adsorbate-free W(100), one impact of a neutral 8 eV He atom, normal incidence, impact parameters 0.93 Å to top-layer W and 1.44 Å to W at depth 1.5 Å, slab at 0 K, depth measured from the topmost host atom, positive inward by r2SCAN molecular dynamics (remark: one trajectory, not a mean) => PE gain (t = 19.6 fs) 2.13 eV, PE gain (t = 23.6 fs) 2.87 eV, PE gain (t = 32 fs) 1.05 eV, PE gain (t = 39.1 fs) 0.43 eV, PE gain (t = 42.5 fs) 0.29 eV, PE gain (t = 49.4 fs) 0.20 eV
rearranged form of amorphous SiO2 with F, one impact of a neutral 15 eV Ar atom, incident along the normal, aimed at a point 0.1 Å from the middle of the widest gap between the top atoms, on a line that passes 1.84 Å from F 0.5 Å below the top and 1.56 Å from O 1.2 Å below the top, slab at 0 K, depths below the host's highest atom, negative above it by r2SCAN molecular dynamics (remark: the total energy wasn't well conserved; one trajectory, not a mean; a learned potential made the glass) => PE gain (t = 53 fs) 3.89 eV, PE gain (t = 63 fs) 5.52 eV, PE gain (t = 72.7 fs) 7.74 eV, PE gain (t = 133.5 fs) 9.35 eV, PE gain (t = 234.5 fs) 6.86 eV, PE gain (t = 354.5 fs) 4.40 eV
adsorbate-free Pt(111), one impact of a neutral 6.8 eV Xe atom, incident angle 45° (0° = normal), undeflected path 1.53 Å from one Pt and 1.54 Å from a second, both in the top layer, sample at 0 K, depths referenced to the topmost host atom, negative outward by r2SCAN molecular dynamics (remark: one trajectory, not a mean) => PE gain (t = 1.3 fs) -0.06 eV, PE gain (t = 24 fs) -0.10 eV, PE gain (t = 44.4 fs) -0.11 eV, PE gain (t = 64.9 fs) -0.01 eV, PE gain (t = 85.6 fs) 0.38 eV, PE gain (t = 107.6 fs) 1.77 eV
H/Si₀.₅Ge₀.₅(100)-(2×1) (1 H per dimer atom) + HF (0.8 nm⁻²), recoil ejection of F from the surface, PKA: F with 1 F–Si bond to the surface, depth from topmost atom: 0.76 Å, E_PKA = 8.212 eV, direction: outward normal, cell: 1.22 nm², temperature: 0 K, one trajectory by r2SCAN molecular dynamics => PE gain (t = 64.56 fs) 6.17 eV, PE gain (t = 81.06 fs) 6.25 eV
initially adsorbate-free p(2×2) asymmetric-dimer Si(100) slab with Cl added at an areal density of 10.2 nm⁻², one impact of a neutral 25 eV Ar atom, incident at 90° to the surface plane, undeflected path 1.95 Å from Cl and 1.75 Å from Si, respectively 1.1 and 4.3 Å beneath the highest host atom, depth positive below that atom, target temperature 0 K by r2SCAN molecular dynamics (remark: one trajectory, not a mean) => PE gain (t = 1.2 fs) -0.03 eV, PE gain (t = 7.1 fs) 0.04 eV, PE gain (t = 13 fs) 0.59 eV, PE gain (t = 19.1 fs) 2.53 eV, PE gain (t = 25.5 fs) 5.04 eV, PE gain (t = 32.4 fs) 4.32 eV
rearranged form of bare monoclinic HfO2(001), recoil ejection of O from the surface, 10.43 eV O recoil perpendicular to and away from the surface, outermost site, 2 O–Hf surface bonds, cell area 1.06 nm², 0 K, one run by r2SCAN molecular dynamics => PE gain (t = 4.94 fs) 1.87 eV, PE gain (t = 10.77 fs) 5.14 eV, PE gain (t = 17.06 fs) 7.15 eV, PE gain (t = 26.51 fs) 8.22 eV, PE gain (t = 38.19 fs) 8.90 eV, PE gain (t = 52.41 fs) 9.35 eV
graphite(0001) surface, one impact of a neutral 48 eV Ar atom, perpendicular impact on a slab at 0 K, lateral offsets of 0.08 and 1.36 Å from two uppermost C atoms, depth positive below the highest host atom and negative above by r2SCAN molecular dynamics (remark: one trajectory, not a mean) => PE gain (t = 177.6 fs) 14.00 eV, PE gain (t = 259.8 fs) 15.14 eV